Q: What does SevenNet-0 (machine-learned potential) give for orthorhombic barium monosilicide(010) (space group Pnma) (4.1 Å thick)?
A: The E_surf is 0.3 J/m^2.

Task: estimate the r²SCAN+SOC result for monoclinic Rh3Ir2(010) (space group P21/m) (7.6 Å thick) (remark: doubtful: it includes the strain energy of another functional's geometry).
Answer: E_surf 2.9 J/m^2

Q: What does HSE06 give for orthorhombic Cd2BeO3(110) (space group Cmc21) (5.0 Å thick)?
A: The E_surf is 1.1 J/m^2.

Q: What does WC give for the (100) surface of In2Sn5 (space group Immm) (5.0 Å film) (remark: doubtful: it includes the strain energy of another functional's geometry)?
A: The E_surf is 0.5 J/m^2.